First-principles data

crystal, space group, case, theory, remark, Zr-91 spin-dipolar hyperfine constant A_dip (A∥ = A_iso + 2A_dip) [MHz]
monoclinic zirconia, No. 14, "native O interstitial neighboring Ge at the Zr position, charge +1, spin 1/2, about C1 symmetry, nucleus: Zr with 8 O at 2.07 to 2.83 Å, 2.21 Å from the atom with the most spin", r²SCAN on HSE06 geometries, the isotropic part lacks core polarization; in a test radical the isotropic part was over 25% off the all-electron value, -1.27
HfZrO4 (HZO), No. 7, "W at the Hf position neighboring F at the O position, polar orthorhombic phase, Hf and Zr in alternate (001) planes, charge -1, spin 1, on the O site with 2 Hf and 1 Zr at a mean 2.11 Å, about C1 symmetry, nucleus: Zr with 7 O at 2.07 to 2.34 Å and 1 W at 2.81 Å, 2.81 Å from the atom with the most spin", DD-PBE0 on HSE06 geometries, hardly checked against measurements for such a metal; the isotropic part lacks core polarization, 1.66